Calculated properties

| Compound | Symmetry | System | Functional | Remark | Formation energy E_f [eV] |
|---|---|---|---|---|---|
| Cd8S4Se3Te | Pm | neutral Se-site vacancy (site 1 of 3), 32-atom cell, μi = μi(pure element) | PBE | - | 2.8 |
| YScTa2O8 | P2 | neutral O-site vacancy (next to 1 Sc, 1 Ta and 1 Y), 24-atom cell, μi = μi(pure element) | SevenNet-l3i5 (machine-learned potential) | - | 6.8 |
| InGaAl2N4 | I-4 | neutral Al-site vacancy (site 1 of 2), 32-atom cell, μi = μi(pure element) | PET-OMat-S (machine-learned potential) | - | 9.1 |
| SrSe | I4/mmm | neutral Se-site vacancy, 32-atom supercell at +3% equibiaxial strain parallel to (001), Sr-rich growth conditions | SevenNet-l3i5 (machine-learned potential) | - | -0.4 |
| WO3 | P-421m | neutral Li interstitial, supercell size: 32 atoms, chemical potential limit: W-rich | PBE | - | -2.4 |
| ordered InAs0.8Sb0.2 | I-4 | neutral As interstitial, 30-atom cell, μi = μi(pure element) | PW91 | doubtful: it includes the strain energy of another functional's geometry | 2.4 |
| Bi3Te2S | P-3m1 | neutral S interstitial, 36-atom cell, μi = μi(pure element) | r2SCAN+D4 | doubtful: it includes the strain energy of another functional's geometry | 1.1 |
| wurtzite ZnO | P63mc | neutral H interstitial, 36-atom cell, O-rich | revPBE | doubtful: it includes the strain energy of another functional's geometry | 1.8 |
| Ge7C | P3m1 | neutral C antisite on the Ge site (site 3 of 7), supercell size: 32 atoms, chemical potential limit: C-rich | PET-MAD-S 1.6 (machine-learned potential) | - | 2.3 |
| ordered Hf0.5Zr0.5O2 | P-4m2 | neutral Zr interstitial, 24-atom cell, μi = μi(pure element) | PBEsol | - | 3.2 |
| HfZr2N3 | Cm | neutral N-site vacancy (site 6 of 6), 36-atom cell, μi = μi(pure element) | SevenNet-0 (machine-learned potential) | - | 3.2 |
| TaNbP2 | Imm2 | neutral Nb vacancy, 36-atom cell, from the pure elements | PBE | doubtful: it includes the strain energy of another functional's geometry | 4.4 |
| Sb2SeTe2 | P1 | neutral Te antisite on the Se site (3-fold site), 30-atom cell, μi = μi(pure element) | PBE+D3(BJ) | - | 0.2 |
| KCu4S3 | P4/mmm | neutral H interstitial, 32-atom cell, μi = μi(pure element) | PBEsol | - | 0.5 |
| Mg8S4Se3Te | P3m1 | neutral Te interstitial, 48-atom cell, μi = μi(pure element) | r²SCAN | - | 2.0 |
| ordered Ge2.5Si0.5N4 | I-4 | neutral Ge-site vacancy (site 1 of 2), 28-atom cell, μi = μi(pure element) | PBEsol | - | 8.4 |
| θ-Al2O3 | C2/m | neutral Al-site vacancy (6-fold site), supercell size: 30 atoms, chemical potential limit: Al-rich | PBE | - | 12.2 |
| β-Si3N4 | - | neutral Si interstitial, supercell size: 28 atoms, chemical potential limit: Si-rich | PET-OMat-S (machine-learned potential) | - | 6.2 |
| Sr3P4 | P1 | neutral Sr-site vacancy (site 2 of 2), supercell size: 28 atoms, chemical potential limit: P-rich | MACE-MPA-0 (machine-learned potential) | - | 0.8 |
| Cu3Sn | P63/mmc | neutral Sn-site vacancy, supercell size: 24 atoms, chemical potential limit: Cu-rich | LDA | doubtful: it includes the strain energy of another functional's geometry | 2.2 |
| ordered Hg0.5Zn0.5Te | P3m1 | neutral Te-site vacancy (site 3 of 6), 36-atom cell, μi = μi(pure element) | SevenNet-0 (machine-learned potential) | - | 1.4 |
| BAs | I-4m2 | neutral O interstitial, 32-atom supercell at -0.8% equibiaxial strain parallel to (001), B-rich growth conditions | PW91 | doubtful: it includes the strain energy of another functional's geometry | 0.1 |
| SnGe4STe4 | Cm | neutral Te-site vacancy (site 4 of 4), 30-atom cell, μi = μi(pure element) | PBEsol | doubtful: it includes the strain energy of another functional's geometry | 2.5 |
| BiSb3Se3Te3 | Cm | neutral Sb-site vacancy (site 3 of 3), 30-atom cell, μi = μi(pure element) | r²SCAN | doubtful: it includes the strain energy of another functional's geometry | 2.0 |